{"compound": "rhombohedral SnAu₃NiAg", "space_group": "R3m", "method": "DFT-HSE06", "remark": "doubtful: the cell and its end members may not have kept one structure", "energy of mixing from AgNi4Sn and AgAu4Sn in the F-43m structure [meV/atom]": 27.58}